Calculated properties

| Formula | Space group | Case | Functional | Remark | Result |
|---|---|---|---|---|---|
| pristine NiSi(010) in the Pnma setting with b as the smallest lattice parameter | - | C atom (bonded to 2 C and 2 Co) of intact adsorbed dicobalt hexacarbonyl tert-butylacetylene, coverage 0.44 per nm² | PBEsol ΔSCF on r²SCAN+rVV10 geometries | its lab check passed, but had no case like this; the thin slab distorts; the surface is metastable, as it has a lower form; partly dissociated, with a bond stretched by over 18%; a bond of the surface opens | C 1s binding energy (referenced to the Fermi level, calibrated to one measured line) 283.72 eV |
| luzonite AlAs4Ga3 | - | substitutional W on the Ga site (WGa), an ordered alloy | DD-RSH-CAM | - | nearest-neighbour W–As distance, charge state +1 2.46 Å; displacement of W from the lattice site in charge state +1 0.01 Å; nearest-neighbour W–As distance, charge state 0 2.44 Å; displacement of W from the lattice site in charge state 0 0.01 Å; nearest-neighbour W–As distance, charge state -1 2.43 Å; displacement of W from the lattice site in charge state -1 0.02 Å |
| wurtzite ZnO | P63mc | Ag on Zn's site next to Al on Zn's site, charge 0, C1 symmetry, local vibrational mode: the 5th highest of 8, mostly of atoms other than the defect's Al, in a phonon gap | DFT-r2SCAN | - | normalized kinetic energy distribution (KED) weight in the mode for a neighboring O atom 1.75 Å away from the defect's Al 0.34; KE(defect Al)/KE(mode) 0.10; normalized kinetic energy distribution (KED) weight in the mode for a neighboring O atom 1.80 Å away from the defect's Al 0.09; squared amplitude of the normalized mass-weighted eigenvector on an O atom close to the defect 0.07; KE(O)/KE(mode) for O at 1.79 Å from defect Al (higher ratio of 2 such atoms) 0.07; kinetic energy distribution (KED) fraction for the more weakly contributing of 2 O atoms located 1.79 Å from the defect Al 0.06 |
| Al2MgO4 | Fd-3m, No. 227 | spinel structure, in tension along [111], other stresses relaxed | DFT-r2SCAN | - | ε_trans along [1-10] at ε_axial = +1% -0.2 %; ε_trans along [1-10] at ε_axial = +2.5% -0.5 %; ε_trans along [1-10] at ε_axial = +5% -0.8 %; ε_trans along [1-10] at ε_axial = +7.5% -1.2 %; ε_trans along [1-10] at ε_axial = +10% -1.4 %; ε_trans along [1-10] at ε_axial = +12.5% -1.6 % |
| second saddle point on the aqueous F⁻ cleavage path of the Si-Si bond of Si(OH)3-Si(SiH3)3 (cluster model of silicon) | - | 3 further explicit waters, etchant at 1 mol/L, associative path; at this point: Si-Si breaks | ωB97M-V/SMD//B3LYP-D4 | the vibrations don't confirm a saddle | Si(central)–Si(leaving) Wiberg index 0.31; IAO-derived charge of the silicon center 1.87 e; IAO atomic charge on the departing Si atom -0.53 e |
| amorphous InGaZnO_x (In/Ga/Zn molar ratio 2/1/2) | - | O atom (bonded to 1 Ga and 2 Zn at 1.80 to 1.95 Å), defect-free, quenched sample 6 | LAK on r²SCAN geometries | such values missed their lab check; a learned potential made the glass; the sign means little, as η is near 1 | ¹⁷O quadrupolar coupling constant C_Q -3.43 MHz |
| gas-phase dissociation Fe(iPr-amd)2⁻ → Fe(iPr-amd) + iPr-amd⁻ | - | iPr-amd: N,N'-diisopropylacetamidinato | ωB97M-V//ωB97X-D3(BJ) | not checked against measurements; a ground state's spin is unsure; more diffuse functions might bind the anion more; the ion is at best metastable | 0 K dissociation energy 2.27 eV |
| indium zinc oxide (amorphous, 1 In per 5 Zn) | - | O atom (bonded to 4 Zn; 3.02 Å from the defect) at an O vacancy holding one H (charge -1; as H on metal; the missing O was bonded to 4 Zn; nearest metals Zn at 1.9 Å, Zn at 1.9 Å, Zn at 2.0 Å, Zn at 2.5 Å and In at 3.0 Å) | LAK on r²SCAN geometries | such values missed their lab check; a learned potential made the glass; it may ionize in a larger cell; metals trap two of the electrons, and in HSE06 such forms are almost never as stable as charge +1 | ¹⁷O quadrupolar coupling constant C_Q -1.09 MHz |
| single Pt adatom at an A step (with a square microfacet) of Cu(111) | - | - | RPBE | the same calculation in r2SCAN+rVV10 missed its lab check on metal adatoms; the adatom is metastable, as it's lower once it enters or rearranges the surface | E_ads at the step foot (vs. free atom, negative = bound) -4.771 eV |
| zinc-blende GeSi | F-43m | Ir on Ge's site, ordered model, neutral, 1 unpaired electron, 1e20 defects/cm³ | PBEsol (partly with r²SCAN force constants) + T-matrix and Boltzmann transport | the same calculation in r2SCAN missed its lab check; leaves out scattering by the defect's spin or reorientation; from a small supercell, whose images affect the defect strongly; the real, disordered material conducts heat much less well | drop in κ_lat at T = 300 K 71 %; additional thermal resistivity at 300 K 23 m K/kW |
| the reaction cyclo[C(CH3)CH2CH2CHCH]* → MeCpH* + H* on Hf/N-terminated HfN(100) | - | MeCpH: 1-methylcyclopentadiene | optB88-vdW//rev-vdW-DF2 | not checked against measurements | reaction energy at infinite separation of the adsorbed species -0.07 eV |
| BN | F-43m | Be on B's site next to C on N's site, in its lowest form at each charge | DD-r²SCAN | not checked against measurements | lowest eigenvalue of the elastic dipole tensor in charge state 0 (positive for lattice expansion) 7.0 eV; second-largest principal component of the elastic dipole tensor for charge state 0 (positive if the defect expands the lattice) 15.7 eV; largest eigenvalue of the defect force-dipole tensor at charge 0 (positive when the defect expands the lattice) 15.7 eV |
| Al3InP4 | P-43m, No. 215 | substitutional Fe on the In site (FeIn), an ordered alloy, with the pure elements as reservoirs | rev-vdW-DF2 with HSE06 band edges | not checked against measurements | E_form (E_F at midgap) 1.40 eV; most stable charge state with the Fermi level at midgap 0.00 e |
| amorphous In-Ga-Zn oxide (In:Ga:Zn = 1:3:6) | - | Zn atom (bonded to 4 O; 3.60 Å from the defect) at an O vacancy holding two H (charge 0; as two H on metals; the missing O was bonded to 4 Zn; nearest metals Zn at 1.8 Å, Zn at 2.1 Å, Zn at 2.4 Å, Zn at 2.8 Å and Ga at 3.4 Å) | DFT-r2SCAN | such values missed their lab check; a learned potential made the glass | ⁶⁷Zn NMR quadrupolar coupling parameter C_Q 26.0 MHz; EFG tensor asymmetry 0.87 |
| the gas-phase protolysis Al(CH3)2Cl + CH3SH → Al(CH3S)(CH3)Cl + CH4 | - | - | transition-state theory with Eckart tunneling on CCSD(T)//ωB97X-D3(BJ) | the same calculation in ωB97M-V missed its lab check on rates | log10 of the high-pressure-limit rate constant (cm³ molecule⁻¹ s⁻¹) at 100 °C -18.2; log10 of the high-pressure-limit rate constant (cm³ molecule⁻¹ s⁻¹) at 200 °C -17.5; log10 of the high-pressure-limit rate constant (cm³ molecule⁻¹ s⁻¹) at 300 °C -17.0; log10 of the high-pressure-limit rate constant (cm³ molecule⁻¹ s⁻¹) at 400 °C -16.5 |
| amorphous HfO2 bearing 6.7 OH groups per square nanometer | - | C atom (in a molecule with no bond to the surface; bonded to O and Mo; one of 6 alike) of intact adsorbed Mo(CO)6, coverage 0.84 per nm² | PBEsol ΔSCF on r²SCAN+rVV10 geometries | not checked against measurements; one small patch, and a learned potential made the glass; less sure, as electrons probably drifted into a level that the hole pulls down | C 1s CLS relative to the C bonded to O and Mo in gas-phase molybdenum hexacarbonyl -0.92 eV |
| initially bare rutile TiO2(110), after replacing 7.8 O per nm² by S | - | 1.15 nm² cell | rev-vdW-DF2//r²SCAN+rVV10 | sensitive to the slab's thickness | vacuum level offset between the modified and unmodified surfaces (modified minus unmodified), referenced to the bulk-like region of the slab 0.47 eV |
| bare (0001)-oriented Ru | - | band of the antisymmetric C-H stretch of CH3 bonded to three Ru (2 modes per cell) at the reacting site after the step InMe3 → InMe2* + Me*, 1.0 nm² cell | r²SCAN+rVV10 | such values missed their lab check in r2SCAN+rVV10; the product may have lower forms | intensity-weighted mean harmonic frequency 2844 cm-1; Morse estimate of the anharmonic vibrational wave number 2698 cm-1; harmonic vibrational frequency upon H-to-D isotopic substitution 2098 cm-1 |
| gaseous Te(NH2)(OtBu) | - | name: amido(tert-butoxo)tellurium | binary-encounter-Bethe (BEB) theory on G0W0 levels//ωB97X-D3(BJ) | not checked against measurements | Maxwell-averaged electron ionisation rate coefficient ⟨σv⟩ at T_e = 2 eV 9.6e-16 m³/s; Maxwell-averaged electron ionisation rate coefficient ⟨σv⟩ at T_e = 3 eV 6.1e-15 m³/s; Maxwell-averaged electron ionisation rate coefficient ⟨σv⟩ at T_e = 5 eV 3.4e-14 m³/s; Maxwell-averaged electron ionisation rate coefficient ⟨σv⟩ at T_e = 10 eV 1.6e-13 m³/s |
| 4H-SiC | P63mc | vanadium (V, which isn't a vacancy) on Si's site next to interstitial H, 4H polytype, charge -1, spin 1/2, on the hexagonal site of Si, about Cs symmetry, nucleus: C with 3 Si at 1.85 Å and 1 V at 2.07 Å, 2.07 Å from the atom with the most spin | DFT-HSE06 | a mean over unlike nuclei or directions | ¹³C isotropic hyperfine parameter a_iso -12.9 MHz; anisotropic ¹³C HFC A_aniso (A∥ = A_iso + 2A_aniso) -1.35 MHz; N↑ − N↓ in the atom's Voronoi cell 0.005 electrons; atomic s spin population ρ_s (PAW sphere) -0.002 electrons; N_p↑ − N_p↓ in the atom's PAW sphere -0.007 electrons |
| HfO4Zr | Pc, No. 7 | W–H complex (W_Hf–H_i), net spin 1 μB at charge 0 and 2 μB at charge -1, in a metastable form at charge -1 | DFT-HSE06 | the carrier changes its orbital on the way; from an extrapolated curve; such barriers missed their lab check, and real ones can be far lower | classical e⁻ capture barrier (CCD curve crossing, q_initial = 0) 0.02 eV |
| formation of SiCl* and Cl* from SiCl2* on the Co/Si-terminated CoSi(100) slab with O preadsorbed at an areal density of 10.2 nm⁻² | - | 1.17 nm² cell | harmonic transition-state theory on r²SCAN+rVV10//rev-vdW-DF2 | the same calculation in rev-vdW-DF2 missed its lab check on clean surfaces' barriers; the surface itself rearranges; the energy of spin polarization is rev-vdW-DF2's; the layer rearranges into a lower form than its reference; the saddle has no imaginary mode on a rigid slab; counts from the reactant's rearranged layer; may include a further rebuilding of the surface; the slab's lower magnetic state isn't used | log10 of the forward rate coefficient in s⁻¹ at 200 °C 12.4; log10 of the forward rate coefficient in s⁻¹ at 300 °C 12.4; log10 of the forward rate coefficient in s⁻¹ at 400 °C 12.4 |
| an O vacancy with added N near the interface of amorphous ZrO2 on amorphous Al2O3 | - | 0.1 Å into the amorphous Al2O3 from interface 1 | TASK | one site in one model; a metastable level in HSE06; the defect moves or rebonds away from this site; includes a wider rearrangement of the stack; an unsure charge correction; its depth differs with its charge; the same calculation in HSE06 missed its lab check | +5/+4 trap level above the valence band edge of amorphous ZrO2 1.25 eV; +4/+3 trap level above the valence band edge of amorphous ZrO2 1.42 eV |
| 2×1-reconstructed Si(100) slab with both atoms of every dimer singly Cl-terminated | - | F atom (in F5Ta; bonded to Ta; F-Ta 1.87 Å; one of 3 alike) of reacted TaF5 (turned into ClF5Ta (with Cl from the slab, on Si)), coverage 0.85 per nm² | PBEsol ΔSCF on r²SCAN+rVV10 geometries | its lab check passed, but had no case like this; other products may be lower | F 1s BE (vs. E_vac of the adsorbate-free surface, one-point calibration to experiment) 690.64 eV |
| Al2Au | Fm-3m, No. 225 | one Br atom captured by the Au monovacancy, Br next to 8 Al | DFT-r2SCAN | - | nearest Br–Al separation 2.95 Å; off-centre distance of bromine from the closest ideal gold site (vacated) 0.00 Å |
| reaction of TiBr3Cl with HCl to form TiBr2Cl2 and HBr in the gas phase | - | - | PBE0-D3(BJ)//ωB97X-D3(BJ) | the same calculation in ωB97M-V missed its lab check on activation energies | ΔH‡ (298 K, singlet path, vs. separated reactants) 42.6 kJ/mol |
| GeH4 adsorption on fluorinated bixbyite Y2O3(111), bridging F coverage 3.1 nm⁻² | - | coverage 0.52 per nm², intact | RPBE-D3//r²SCAN+rVV10 | not checked against measurements | energy of adsorption, negative when adsorption is favorable -0.45 eV |
| amorphous InGaZnO_x (In/Ga/Zn molar ratio 1/1/2) | - | O atom (bonded to 2 In and 2 Ga; 3.09 Å from the defect) at an O vacancy with one H 3.1 Å away (charge -1; as H on metal; the missing O was bonded to 2 Ga and 1 Zn; the metals nearest to the vacant site are In at 1.8 Å, Zn at 2.1 Å, Ga at 2.7 Å, In at 3.0 Å and Ga at 3.1 Å) | DFT-r2SCAN | such values missed their lab check; a learned potential made the glass; it may ionize in a larger cell; metals trap two of the electrons, and in HSE06 such forms are almost never as stable as charge +1 | ¹⁷O quadrupolar coupling constant C_Q 1.67 MHz; EFG tensor asymmetry 0.62 |
| Ce in place of Hf at the 180° domain wall on (100) in polar orthorhombic (Pca21) HfO2 | - | with the tetragonal pattern reversed and the polar layers in register, charge 0, defect at (0, 0, 0) of the non-polar parent's cell, one defect per 51 Å² of wall | LDA on r²SCAN+rVV10 geometries | not checked against measurements | defect binding energy at the domain wall, where positive values favor binding 0.256 eV; unsigned energy difference of the defect between the two domains 0.002 eV |
| dication [Fe(C6H12NO4)(H2O)2]²⁺ in water | - | distorted octahedral, sextet, ligand bound by 2 alcohol OH, 1 amine N and 1 carboxyl O, protonated at coordinated alcohol O ×2; ligand, in any protonation state: bicinate | B3LYP-D4/C-PCM with no outer waters | - | O–H bond length of the H with the most positive partial charge 0.973 Å; zero-point energy (ZPE) 638.7 kJ/mol; CN(Fe) 6 |
| sapphire (Al2O3) | - | C–C complex (CAl–CAl), charge -2, Ci symmetry | DFT-r2SCAN | - | bond length r(C–C) in the defect center 1.306 Å; net integrated spin magnetization 0 μ_B |
| amorphous In-Ga oxide (In:Ga = 2:1) | - | O atom (bonded to 3 In; to 4 In without the defect; 3.01 Å from the defect) at interstitial H (charge -1; as a hydroxyl; nearest metals In at 2.5 Å, Ga at 2.7 Å, In at 2.8 Å, In at 2.8 Å and Ga at 2.9 Å) | DFT-r2SCAN | not checked against measurements; a learned potential made the glass; it may ionize in a larger cell; metals trap two of the electrons, and in HSE06 such forms are almost never as stable as charge +1; includes a lasting rearrangement of the glass; without the cell's charged background, about 0.2 eV higher per unit of positive charge; with the core hole its sign may differ | O 1s XPS binding energy shift (initial-state approximation) referenced to the mean of all O sites in the defect-free film -0.41 eV; initial-state O 1s core-level shift (CLS) from the same atom's binding energy in the pristine structure -0.51 eV |